Computed values

Within ωB97M-V//ωB97X-D3(BJ), gaseous Ru(dmbd)(CO)2 (name: dicarbonyl(2,3-dimethylbutadiene)ruthenium) is found to have a C-centred 2p character of the orbital holding the additional electron in the structurally relaxed anion of 40 %, a Ru-centred 4d character of the orbital holding the additional electron in the structurally relaxed anion of 32 %, a Ru-centred 5s character of the orbital holding the additional electron in the structurally relaxed anion of 10 %, an O-centred 2p character of the orbital holding the additional electron in the structurally relaxed anion of 7 %, a fraction of the relaxed anion's excess-electron orbital outside the occupied free-atom shells of 6 % and a root-mean-square (RMS) radius of the orbital occupied by the extra electron in the geometry-optimized anion of 2.1 Å.
wurtzite AlN co-doped with Zn (8.33% of cation sites) and Hf (8.33% of cation sites) ((0001) film, in-plane biaxial strain -1%, a single quasi-random Al₄₀Zn₄Hf₄N₄₈ configuration) was studied in r2SCAN+rVV10, where its average Bader charge per Al atom equals 2.50 e, its average Bader charge per Zn atom equals 1.09 e, its average Bader charge per Hf atom equals 2.32 e and its average Bader charge per N atom equals -2.37 e.
Within r2SCAN + Landauer transport, the fcc Cu(111) / L10 TiAl(101) junction (layers listed bottom to top, 18:7 commensurate supercell, up to 1% strain, close-packed directions misaligned by 19° between successive crystals) (remark: this method missed its lab check on sharp joins of pure metals; an idealized interface; may not be converged; its magnetic state is unsure) is found to have a resistance-area product of 1.56 fΩ m², an average electron reflection coefficient, incident from the bottom Cu of 67.4 %, an average reflection probability of electrons arriving from the overlying TiAl of 46.4 % and a Landauer–Büttiker conductance per unit area of 0.3637 ×10¹⁵ S/m².
Within r2SCAN+rVV10, the reaction Si-C + HF → Si-F + H-C of one molecule with one Si-C bond in hydrogenated amorphous silicon carbonitride (SiCN:H) with 21% H (modelled as Si46N32C26H28) (at one 1.96 Å bond picked for a low transition state, with the attacked Si bonded to 1 N and 3 C, and the leaving C to 4 Si at angles of 85°, 110° and 132° to the bond, in the product) (remark: the glass is a bond-switching model) is found to have a Bader charge on the attacked Si atom of 2.90 e, a Bader charge on the leaving C atom of -2.15 e, an AIM charge on the fluorine atom from the reactant molecule of -0.87 e and a q_Bader(transferred H) of 0.07 e.
Within r2SCAN meta-GGA, an ordered alloy with Ge substituting for 1 of 16 Si atoms in Si in No. 227 (Si₁₅Ge (F-43m), uncharged cell, stretched in the [111] direction with all other strains free to relax) is found to have an elastic strain energy per atom under a tensile strain of 15% of 220.2 meV/atom, an elastic strain energy per atom under a tensile strain of 17.5% of 283.5 meV/atom, an elastic strain energy per atom under a tensile strain of 20% of 347.5 meV/atom and an elastic strain energy per atom under a tensile strain of 22.5% of 410.0 meV/atom.
Na diffusion via vacancies in HfN in No. 225 (on the Hf sublattice, in a pair with one Hf vacancy) was studied in r2SCAN meta-GGA (remark: not checked against measurements), where its solute–vacancy binding energy (positive = attractive) equals -0.02 eV.
Within a collision-limit estimate on r2SCAN-D4//PBE0-D3(BJ), the gas-phase reaction SnMe3(CH2Ph) → SnMe3 + CH2Ph (remark: not checked against measurements) is found to have an upper-bound log10 k(p→∞) at 200 °C, with k in s⁻¹ of -4.5, an upper-bound log10 k(p→∞) at 300 °C, with k in s⁻¹ of -0.3 and an upper-bound log10 k(p→∞) at 400 °C, with k in s⁻¹ of 2.7.
Within HSE06 on r2SCAN geometries, a Ga atom (neighbours O at 1.80, 1.86 and 1.88 Å; H at 1.64 Å; nearest metal Zn at 2.98 Å; 1.64 Å from the defect) at an O vacancy holding two H (charge +2; as one H on metal and a hydroxyl; the missing O was bonded to 2 Ga and 1 Zn; nearest metals Ga at 1.7 Å, Ga at 1.9 Å, In at 4.0 Å, Ga at 4.0 Å and Zn at 4.2 Å) in amorphous InGaZnO4 of low density (5.24 g/cm³) (remark: such values missed their lab check; a learned potential made the glass; the sign means little, as η is near 1) is found to have a ⁷¹Ga quadrupolar coupling constant C_Q of 14.1 MHz and an EFG asymmetry parameter η of 0.93.
an isolated pair of neutral V and Tl atoms (lowest electronic state found, head-on collision, by centre-of-mass energy) was studied in scalar-relativistic ωB97M-V (remark: not checked against measurements; lacks spin-orbit coupling, which matters here), where its distance of closest approach at 1 eV equals 2.147 Å, its distance of closest approach at 3 eV equals 1.978 Å, its distance of closest approach at 10 eV equals 1.726 Å, its distance of closest approach at 30 eV equals 1.453 Å and its distance of closest approach at 100 eV equals 1.145 Å.
Within ωB97M-V/SMD//B3LYP-D4 with 12 explicit outer waters, [WO₂(C₂H₄NO₂)(C₂H₅NO₂)(OH)](aq) (octahedral, singlet, ligand bound by 1 amine N and 2 carboxyl O, protonated at amine N; ligand, in any protonation state: glycinate) is found to have a combined IAO charge of all outer-sphere H2O molecules of -0.01 e.
the gas-phase ligand exchange ZrCl4 + AlH3 → ZrHCl3 + AlH2Cl was studied in collision-limit rate theory on PW6B95-D3(BJ)//ωB97X-D3(BJ) (remark: not checked against measurements; no saddle was found, and the real rate may be far lower), where its decadic logarithm of an upper limit on the reaction rate constant in cm³ per molecule per second at 100 °C in the high-pressure limit equals -13.3, its decadic logarithm of an upper limit on the reaction rate constant in cm³ per molecule per second at 200 °C in the high-pressure limit equals -12.1, its decadic logarithm of an upper limit on the reaction rate constant in cm³ per molecule per second at 300 °C in the high-pressure limit equals -11.3 and its decadic logarithm of an upper limit on the reaction rate constant in cm³ per molecule per second at 400 °C in the high-pressure limit equals -10.8.
A surface W atom (bonded to 10 W, and to O and C of the adsorbate; level with the adsorbate-free surface's top heavy atom) beside reacted CoCp(CO)2 (split into C6H5CoO (on W) and CO (on W)) on clean W(110) surface (adsorbed at an areal density of 0.88/nm²) was studied in PBEsol ΔSCF on r2SCAN+rVV10 geometries (remark: its lab check passed, but had no case like this; other products may be lower), where its binding energy of the W 4f7/2 photoemission line (zero at the Fermi level, calibrated using one measured line) equals 31.47 eV and its XPS chemical shift of W 4f7/2 from the substrate component equals 0.08 eV.
Within r2SCAN+rVV10, the reaction 1/2 H2(g) → H(surface) on rearranged form of bare C54-TiSi2(001), after adsorbing 7.7 H per nm² (1.57 nm² cell) (remark: not checked against measurements; a rebuilt layer, which a real surface needn't reach) is found to have a coverage-averaged reaction energy, 0 → this coverage of -0.19 eV and an average ΔE of reaction over the coverage range from 5.1 per nm² to the present coverage of -0.15 eV.
A Cl atom (in Cl4W; bonded to W, and to Mo of the surface; one of 2 alike) of the adsorbed product of the step WCl5 → WCl4* + Cl* on clean Mo(110) surface (adsorbed at an areal density of 0.89/nm²) was studied in RPBE ΔSCF on r2SCAN+rVV10 geometries (remark: its lab check passed, but had no case like this; the product may have lower forms), where its binding energy of the Cl 2p3/2 photoemission line (zero at the Fermi level, calibrated using one measured line) equals 199.08 eV.
Within r2SCAN meta-GGA, an O atom (bonded to 1 In, 1 Ga and 1 Zn; 3.28 Å from the defect) at an O vacancy holding one H (charge -1; as H on metal; the missing O was bonded to 1 In, 2 Ga and 1 Zn; nearest metals Ga at 1.8 Å, In at 2.0 Å, In at 2.2 Å, Zn at 2.5 Å and In at 3.2 Å) in amorphous InGaZnO_x (In/Ga/Zn molar ratio 1/2/1) (remark: not checked against measurements; a learned potential made the glass; the structure isn't a minimum in HSE06; metals trap two of the electrons, and in HSE06 such forms are almost never as stable as charge +1; without the cell's charged background, about 0.2 eV higher per unit of positive charge; with the core hole its sign may differ) is found to have an initial-state contribution to the O 1s binding energy shift from the average over O atoms in the defect-free film of 0.04 eV and a ΔE_B(O 1s, initial state) with respect to the same site in the defect-free cell of -0.12 eV.
Within ωB97X-D3(BJ), gaseous Zr(NMe2)2 (name: bis(dimethylamido)zirconium) (remark: a ground state's spin is unsure) is found to have an energy of zero-point vibrations of 4.443 eV.
Within r2SCAN meta-GGA, an O atom (bonded to 1 In, 1 Ga and 1 Zn; to 1 In, 1 Ga and 2 Zn without the defect; 3.69 Å from the defect) at interstitial H (charge -1; as a hydroxyl; nearest metals Zn at 2.3 Å, Zn at 2.4 Å, In at 2.7 Å, In at 2.7 Å and In at 3.1 Å) in amorphous InGaZnO_x (In/Ga/Zn molar ratio 5/1/6) (remark: such values missed their lab check; a learned potential made the glass; metals trap two of the electrons, and in HSE06 such forms are almost never as stable as charge +1; includes a lasting rearrangement of the glass) is found to have a C_Q(¹⁷O) of 3.51 MHz and an EFG asymmetry parameter η of 0.89.
gaseous Ga(OEt) (name: ethoxogallium) was studied in r2SCAN-D4//ωB97X-D3(BJ) (remark: not checked against measurements), where its ionization energy without geometry relaxation equals 8.96 eV and its adiabatic ionization energy equals 8.79 eV.
HfO₂:Si (Pca2₁, Si on 9.38% of cation sites) (0 GPa, Hf₂₉Si₃O₆₄ quasirandom supercell, single configuration, single domain, 1-axis on the long axis, 3-axis on the polarization vector as defined from cubic fluorite) was studied in DFT-LDA (remark: not checked against measurements; uncertain, as one strain is very soft), where its d33 piezoelectric coefficient equals -7.4 pm/V, its d31 piezoelectric coefficient equals -6.1 pm/V, its d32 piezoelectric coefficient equals -0.2 pm/V, its d15 piezoelectric coefficient equals -36.2 pm/V and its d24 piezoelectric coefficient equals 22.1 pm/V.
[CeCl₂(H₂O)₇]⁺ dissolved in water (capped square antiprismatic, doublet) was studied in B3LYP-D4/C-PCM with no outer waters, where its O–H distance for the bond involving the most positive hydrogen atom equals 0.971 Å, its ZPVE equals 442.4 kJ mol⁻¹ and its coordination number of Ce equals 9.
Within r2SCAN meta-GGA, an O atom (bonded to 4 Zn; 3.38 Å from the defect) at interstitial H (charge +1; as a hydroxyl; nearest metals Zn at 2.4 Å, Zn at 2.5 Å, Zn at 2.5 Å, Zn at 2.6 Å and Zn at 2.6 Å) in amorphous Ga-Zn oxide (Ga:Zn = 1:5) (remark: such values missed their lab check; a learned potential made the glass) is found to have a C_Q(¹⁷O) of -1.99 MHz and an EFG asymmetry parameter η of 0.62.
Within ωB97X-D3(BJ), gaseous LaH(vinyl)2⁺ (doublet, rearranged, cation of: hydridodivinyllanthanum) is found to have a Hirshfeld charge on La of 1.12 e and an integrated spin density on the La atom (Hirshfeld partitioning) of 0.29.
the gas-phase ion-pair dissociation e⁻ + ZrO(OH)₂ → Zr(OH)₂⁺ + O⁻ + e⁻ was studied in ωB97M-V//ωB97X-D3(BJ) (remark: not checked against measurements), where its thermodynamic threshold (T = 0 K) equals 12.09 eV.
a free-standing ZrO₂ slab (parent phase: monoclinic P21/c, orientation: (-111), cation layers: 5) (with 3 adsorbed H₂O per face in a 44 Å² surface unit cell) was studied in one-shot HSE06 on r2SCAN+rVV10 orbitals and geometries (remark: not checked against measurements; sensitive to the arrangement of H; the k-mesh can miss a band edge), where its mean electron affinity χ of the two faces, referenced to the bulk conduction band minimum equals 1.63 eV.
The reaction [C5H9O2]* + Hf(NMe2)4 → NMe2* + [C5H9O2]Hf(NMe2)3* (Hf(NMe2)4 = tetrakis(dimethylamido)hafnium) at a full inhibitor layer of pivalic acid (bound by tBuCOOH → C5H9O2* + ½ H2; 3.4 per nm²), less one molecule per cell, on bare Cu(111) (1.48 nm² cell) was studied in rev-vdW-DF2//r2SCAN+rVV10 (remark: not checked against measurements; an unconfirmed saddle), where its transition-state energy relative to the separated reactants equals 0.41 eV and its surface reaction barrier starting from the adsorbed state equals 1.33 eV.
Within r2SCAN+rVV10, the reaction N-AlEt2* + NH3 + NH3 → N-AlEt(NH2)* + C2H6 + NH3 (co-reactant's ligand exchange; following N-H* + AlEt3 → N-AlEt2* + C2H6; the grafted Al is bonded to one N and one NH2 of the surface) on AlN(10-10) with NH₂ on every surface Al and H on every surface N, one per atom (0.93 nm² simulation cell) (remark: not checked against measurements) is found to have a joint adsorption energy of the two molecules in the pre-reaction state, bound if negative of -0.87 eV, a ΔE_rxn from the separated reactants to the separated products of -0.70 eV, an energy change from the separated reactants to the separated products, at the energetically preferred site found of -1.29 eV, an E(adsorbed products) − E(separated reactants), before desorption of -1.54 eV and an overall ΔE for desorbing the two volatile by-products of 0.83 eV.
the Si-O bond-breaking step in wet etching of low-k OSG (modeled by the Si(CH₃)(OH)₂-OSi(OH)₃ cluster) by HF plus H₃O⁺ in water (3 additional explicit water molecules, 1 M preassociated etchant, alternative associative pathway, not the lowest path found) was studied in ωB97M-V/C-PCM//B3LYP-D4 (remark: this method missed its lab check), where its ΔG‡ at 25 °C (maximum rise in G from the reactants or any prior minimum) equals 64.7 kJ mol⁻¹.
Within r2SCAN on r2SCAN+rVV10 geometries, a surface Mg atom (bonded to H and 5 O; level with the adsorbate-free surface's top heavy atom; one of 2 alike) beside intact adsorbed SiH3(NiPr2) on bare MgO(100) (coverage 0.71 per nm²) is found to have a ground-state Bader charge of Mg of 1.67 e and a Bader atomic charge q(Mg) in the core-hole final state, hole charge counted of 2.25 e.
AlN:Y (50 cat%), layered hexagonal structure with the layers fixed flat (zero stress, one Al₂₄Y₂₄N₄₈ special quasirandom structure (SQS)) was studied in r2SCAN+rVV10 (remark: not checked against measurements), where its a lattice parameter equals 3.640 Å and its unit-cell edge c equals 4.695 Å.
Within optB88-vdW//rev-vdW-DF2, the reaction TiHBr3* + H* → TiBr3* + H2* on Al-terminated γ-TiAl(110) (remark: this method puts whole depositions too far uphill) is found to have an energy of reaction with all species adsorbed separately of 1.03 eV.
Within ωB97X-D3(BJ), gaseous TiCl4(NCMe) (name: (acetonitrile)tetrachlorotitanium) is found to have an energy of zero-point vibrations of 1.452 eV.
Within r2SCAN meta-GGA, an In atom (bonded to 6 O; 2.85 Å from the defect) at interstitial H (charge -1; as a hydroxyl; nearest metals In at 2.3 Å, In at 2.6 Å, In at 2.7 Å, In at 2.8 Å and In at 3.0 Å) in amorphous In₂O₃ (remark: such values missed their lab check, which had only other elements; a learned potential made the glass; it may ionize in a larger cell; metals trap two of the electrons, and in HSE06 such forms are almost never as stable as charge +1; includes a lasting rearrangement of the glass) is found to have a ¹¹⁵In quadrupolar coupling constant C_Q of 325 MHz and an EFG asymmetry parameter η of 0.34.